DFT results

TiIrGe (titanium iridium germanide) (Pnma), neutral Ti antisite on the Ge site, 24-atom cell, from the pure elements by r2SCAN+SOC (remark: doubtful: it includes the strain energy of another functional's geometry) → formation energy 0.9 eV
BiSnSbTe4 (P2/m) by rVV10 (remark: without LO-TO splitting) → highest zone-center phonon frequency 143 cm-1